DFT results

MgLiBO3 in P213 was studied in r²SCAN, where its crystal density equals 2.43 g/cm^3 and its cohesive energy per atom equals 5.64 eV per atom.
Within r²SCAN, ScLuS2 in Pmmn is found to have a crystal density of 6.36 g/cm^3, an E_hull (compound itself excluded from the hull) of 8 meV per atom, a cohesive energy per atom of 5.65 eV per atom and an electronic DOS g(EF) of 0.46 per eV per atom.